{"compound": "cubic silver", "space_group": "Fm-3m", "system": "substrate-free layer, 1.85 nm thick, parallel to the (100) plane, 9 atomic layers thick, [011] transport direction, T = 300 K", "method": "PBEsol + non-self-consistent spin-orbit coupling on rescaled r²SCAN geometries", "remark": "not checked against measurements", "ballistic conductance per width [G₀/nm]": 20.9, "ballistic conductance per cross-sectional area [×10¹⁵ S/m²]": 0.887, "ratio to the bulk's ballistic conductance per area": 0.960, "ratio to the bulk's conductivity (at the same constant relaxation time)": 0.899}
{"compound": "cubic ruthenium aluminide", "space_group": "Pm-3m", "system": "substrate-free layer, 3.01 nm thick, parallel to the (111) plane, conduction along [1-21] at 300 K, 35 layers of atoms, each face ending in aluminum", "method": "PBEsol + non-self-consistent spin-orbit coupling on rescaled r²SCAN geometries", "remark": "not checked against measurements", "ballistic conductance per width (Fermi level shifted by -0.2 eV) [G₀/nm]": 38.1, "ballistic conductance per width (Fermi level shifted by -0.1 eV) [G₀/nm]": 34.2, "ballistic conductance per width (Fermi level shifted by +0.1 eV) [G₀/nm]": 31.3, "ballistic conductance per width (Fermi level shifted by +0.2 eV) [G₀/nm]": 27.6}
{"compound": "MoP", "space_group": "P-6m2", "system": "free-standing 1.11 nm thick (0001) film, 7 atomic layers, both faces P-terminated, 300 K, current along [1-100]", "method": "PBEsol on rescaled r²SCAN geometries", "remark": "not checked against measurements", "ballistic conductance per width [G₀/nm]": 4.36, "ballistic conductance per cross-sectional area [×10¹⁵ S/m²]": 0.306, "ratio to the bulk's ballistic conductance per area": 0.494, "ratio to the bulk's conductivity (at the same constant relaxation time)": 0.269}
{"compound": "ZrN", "space_group": "Fm-3m", "system": "free-standing 0.66 nm thick (111) film, 5 atomic layers, both faces Zr-terminated, 300 K, current along [10-1]", "method": "r²SCAN", "remark": "not checked against measurements; magnetic here, unlike the bulk, perhaps spuriously", "ballistic conductance per width (Fermi level shifted by -0.2 eV) [G₀/nm]": 4.57, "ballistic conductance per width (Fermi level shifted by -0.1 eV) [G₀/nm]": 5.58, "ballistic conductance per width (Fermi level shifted by +0.1 eV) [G₀/nm]": 3.48, "ballistic conductance per width (Fermi level shifted by +0.2 eV) [G₀/nm]": 3.70}
{"compound": "cubic nickel monoaluminide", "space_group": "Pm-3m", "system": "substrate-free layer, 1.82 nm thick, parallel to the (110) plane, 9 atomic layers thick, top surface covered by an ordered fluorine overlayer at 8.6 atoms nm⁻², T = 300 K, current ∥ [1-10]", "method": "RPBE on rescaled r²SCAN geometries", "remark": "not checked against measurements", "ballistic conductance per width (Fermi level shifted by -0.2 eV) [G₀/nm]": 19.7, "ballistic conductance per width (Fermi level shifted by -0.1 eV) [G₀/nm]": 20.1, "ballistic conductance per width (Fermi level shifted by +0.1 eV) [G₀/nm]": 19.6, "ballistic conductance per width (Fermi level shifted by +0.2 eV) [G₀/nm]": 19.3}
{"compound": "tetragonal copper dialuminide", "space_group": "I4/mcm", "system": "substrate-free layer, 1.84 nm thick, parallel to the (110) plane, 17 atomic layers, symmetric Al termination, as-cut d12 = 1.35 Å to the subsurface Al layer, T = 300 K, I ∥ [1-1-1]", "method": "r²SCAN", "remark": "not checked against measurements", "ballistic conductance per width [G₀/nm]": 17.9, "ballistic conductance per cross-sectional area [×10¹⁵ S/m²]": 0.753, "ratio to the bulk's ballistic conductance per area": 0.789, "ratio to the bulk's conductivity (at the same constant relaxation time)": 0.631}
{"compound": "cubic cobalt monosilicide", "space_group": "P213", "system": "substrate-free layer, 2.41 nm thick, parallel to the (100) plane, 44 atomic planes, Co/Si-terminated top and bottom, each cut 0.87 Å above the next Co/Si plane, 300 K, J ∥ higher-σ in-plane <100> axis", "method": "PBEsol on rescaled r²SCAN geometries", "remark": "not checked against measurements; functionals differ widely on its moments", "ballistic conductance per width [G₀/nm]": 6.34, "ballistic conductance per cross-sectional area [×10¹⁵ S/m²]": 0.203, "ratio to the bulk's ballistic conductance per area": 2.69, "ratio to the bulk's conductivity (at the same constant relaxation time)": 2.26}
{"compound": "tetragonal niobium arsenide", "space_group": "I41md", "system": "substrate-free layer, 0.69 nm thick, parallel to the (100) plane, 4 atomic layers thick, top surface covered by an ordered hydrogen overlayer at 2.4 atoms nm⁻², T = 300 K, current ∥ [010]", "method": "r²SCAN", "remark": "not checked against measurements; a slightly lower magnetic state may exist", "ballistic conductance per width [G₀/nm]": 3.25, "ballistic conductance per cross-sectional area [×10¹⁵ S/m²]": 0.363, "ratio to the bulk's ballistic conductance per area": 7.20, "ratio to the bulk's conductivity (at the same constant relaxation time)": 3.28}